[PET-OMat-S (machine-learned potential)] Ca1 Cd2 Mg2 (space group No. 139) (remark: without LO-TO splitting): highest-frequency Γ mode without LO–TO splitting = 237 cm⁻¹
[PBEsol] Co2 Fe1 Ta2 V1 (space group No. 12) (remark: without LO-TO splitting): highest-frequency Γ mode without LO–TO splitting = 344 cm⁻¹
[HSE06] Ge1 Ni2 (space group No. 194), (0001) in-plane biaxial strain of +1% (remark: without LO-TO splitting): highest-frequency Γ mode without LO–TO splitting = 282 cm⁻¹
[r2SCAN] ordered ScTe₀.₅S₀.₅ (space group No. 160), biaxially strained by +2% in the (112̄0) plane, cell otherwise fixed (remark: without LO-TO splitting): highest-frequency Γ mode without LO–TO splitting = 313 cm⁻¹
[PBEsol] HgCd3Se2Te2 (space group Cmm2) (remark: without LO-TO splitting): highest-frequency Γ mode without LO–TO splitting = 174 cm⁻¹
[PET-OMat-S (machine-learned potential)] Al1 N3 P3 Sb5 (space group No. 156), same cell size and shape as In₅AlN₃P₃ (remark: without LO-TO splitting): highest-frequency Γ mode without LO–TO splitting = 617 cm⁻¹
[HSE06] Rh2Zr3Cd (space group Fmmm), on the lattice of Rh2CdIn3 (remark: without LO-TO splitting): highest-frequency Γ mode without LO–TO splitting = 245 cm⁻¹
[r2SCAN] RbAgCdTe2 (space group I-4m2) (remark: without LO-TO splitting): highest-frequency Γ mode without LO–TO splitting = 141 cm⁻¹
[PET-OMat-S (machine-learned potential)] MgIrZn2 (space group I-4m2) (remark: without LO-TO splitting): highest-frequency Γ mode without LO–TO splitting = 302 cm⁻¹
[PBEsol] SrCo2Sn2 (space group I4/mmm) (remark: without LO-TO splitting): highest-frequency Γ mode without LO–TO splitting = 249 cm⁻¹
[r2SCAN] Sr3Ag2Mg2P4 (space group P-3m1), -1% biaxial strain in the (10-10) plane (remark: without LO-TO splitting): highest-frequency Γ mode without LO–TO splitting = 350 cm⁻¹
[PBEsol+D3(BJ)+SOC] Ag1 S1 Se1 Y1 (space group No. 160) (remark: without LO-TO splitting): highest-frequency Γ mode without LO–TO splitting = 249 cm⁻¹
[rVV10] Ge1 O3 Zn1 (space group No. 51) (remark: without LO-TO splitting): highest-frequency Γ mode without LO–TO splitting = 805 cm⁻¹
[GAM] Ag1 In3 P2 Te2 (space group No. 115) (remark: without LO-TO splitting): highest-frequency Γ mode without LO–TO splitting = 285 cm⁻¹
[r2SCAN] Ag1 As1 Te2 Tl2 (space group No. 119) (remark: without LO-TO splitting): highest-frequency Γ mode without LO–TO splitting = 173 cm⁻¹
[r2SCAN] Zr2Ir (space group I4/mcm), +1.5% shear strain between [100] and [001] (remark: without LO-TO splitting): highest-frequency Γ mode without LO–TO splitting = 202 cm⁻¹
[SevenNet-l3i5 (machine-learned potential)] Cd1 Pb2 Se5 Zn2 (space group No. 160), same cell size and shape as CdHg₂Zn₂Se₅ (remark: without LO-TO splitting): highest-frequency Γ mode without LO–TO splitting = 226 cm⁻¹
[PBEsol] PoGa2S4 (space group I4/m), +3.6% biaxial strain in the (001) plane (remark: without LO-TO splitting): highest-frequency Γ mode without LO–TO splitting = 391 cm⁻¹
[SevenNet-l3i5 (machine-learned potential)] Au1 Pd1 Sn4 (space group No. 123) (remark: without LO-TO splitting): highest-frequency Γ mode without LO–TO splitting = 104 cm⁻¹
[LDA] C11b Cr2Al (space group I4/mmm), -1% uniaxial strain along [100] (remark: without LO-TO splitting): highest-frequency Γ mode without LO–TO splitting = 408 cm⁻¹
[r2SCAN] Fe2As2O7 (space group C2/m) (remark: doubtful: it relaxed to a cell whose proportions differ from the given one's by over 8%; without LO-TO splitting): highest-frequency Γ mode without LO–TO splitting = 966 cm⁻¹
[PBEsol] Ba1 C4 Ca1 N4 S4 (space group No. 5) (remark: without LO-TO splitting): highest-frequency Γ mode without LO–TO splitting = 2054 cm⁻¹
[PBEsol] ordered Ba₀.₅Sr₀.₅Ga₂ (space group No. 216) (remark: without LO-TO splitting): highest-frequency Γ mode without LO–TO splitting = 173 cm⁻¹
[PET-OMAD-S (machine-learned potential)] Si1 Te1 Y2 (space group No. 123) (remark: without LO-TO splitting): highest-frequency Γ mode without LO–TO splitting = 235 cm⁻¹
[PET-OMAD-S+D3(BJ) (machine-learned potential)] CaZn4S4Se (space group R3m) (remark: without LO-TO splitting): highest-frequency Γ mode without LO–TO splitting = 392 cm⁻¹
[PET-OMAD-S (machine-learned potential)] In1 S1 Tl1 (space group No. 63), (001) in-plane biaxial strain of -0.8% (remark: without LO-TO splitting): highest-frequency Γ mode without LO–TO splitting = 218 cm⁻¹
[PBEsol] Cl6 Pb1 Rb2 (space group No. 164) (remark: without LO-TO splitting): highest-frequency Γ mode without LO–TO splitting = 265 cm⁻¹
[PET-MAD-S 1.6 (machine-learned potential)] C1 Ge2 Si1 Sn4 (space group No. 38), uniaxially strained by +0.8% along [100] (remark: without LO-TO splitting): highest-frequency Γ mode without LO–TO splitting = 519 cm⁻¹
[r2SCAN] Al3 As2 Ga1 P2 (space group No. 25) (remark: without LO-TO splitting): highest-frequency Γ mode without LO–TO splitting = 447 cm⁻¹
[r2SCAN] Mg1 O2 Sr1 (space group No. 129) (remark: without LO-TO splitting): highest-frequency Γ mode without LO–TO splitting = 631 cm⁻¹
[HSE06] ScZrMn4 (space group F-43m) (remark: doubtful; without LO-TO splitting): highest-frequency Γ mode without LO–TO splitting = 315 cm⁻¹
[SG4] BaAuH3 (space group R3m) (remark: without LO-TO splitting): highest-frequency Γ mode without LO–TO splitting = 1597 cm⁻¹